Simulation summary

NiMo13S26 in R3 by HSE06+D3 -> ΔE$_{f}$ -0.94 eV/atom
Pa$_{2}$GeO$_{6}$ in No. 15 by r2SCAN -> ΔE$_{f}$ -3.18 eV/atom
Bi$_{2}$TeS$_{2}$ in No. 62 by rev-vdW-DF2 -> ΔE$_{f}$ -0.32 eV/atom
PuMg$_{7}$B$_{16}$ in No. 191 by r2SCAN -> ΔE$_{f}$ -0.20 eV/atom